Computed values

1. lithium lanthanum copper oxide (LiLa₄CuO₈) (Cmmm), V_O× center (next to 1 Cu and 1 Li), 28-atom cell, chemical potentials of the pure elements: r2SCAN (remark: doubtful: it includes the strain energy of another functional's geometry) ΔEf 2.77 eV
2. β-Ti₃Au, V_Ti× center, 32-atom simulation cell, Ti-rich chemical potentials: r2SCAN ΔEf 2.66 eV
3. titanium tungsten niobium silicide (TiW₂NbSi₄) (Pmm2), Ti_W× center (next to 4 Nb, 6 Si and 2 W), 32-atom cell, chemical potentials of the pure elements: optB88-vdW (remark: doubtful: it includes the strain energy of another functional's geometry) ΔEf -1.34 eV
4. tetradymite-type Sb₂SeTe₂ (R-3m), V_Se× center, 35-atom cell, chemical potentials of the pure elements: LDA ΔEf 1.99 eV
5. SnGe3Se4 (Pm), neutral Se vacancy (site 4 of 4), 32-atom cell, from the pure elements: PBE (remark: doubtful: it includes the strain energy of another functional's geometry) ΔEf 2.06 eV
6. cadmium mercury sulfide (Cd₅HgS₆) (Cm), V_S× center (site 3 of 6), 24-atom cell, chemical potentials of the pure elements: PET-OMat-S+D3(BJ) (machine-learned potential) ΔEf 2.78 eV
7. MoWS₂Te₂ (P-6m2), Hᵢ× center, 24-atom supercell, -0.75% in-plane biaxial strain, (0001)-oriented in the ordered crystal's frame, pure-element reservoirs: LDA (remark: doubtful: it includes the strain energy of another functional's geometry) ΔEf 0.03 eV
8. Mg3Cd3S5Se (P3m1), neutral Se-on-S antisite (site 2 of 5), 36-atom cell, from the pure elements: MACE-MPA-0+D3(BJ) (machine-learned potential) ΔEf 0.36 eV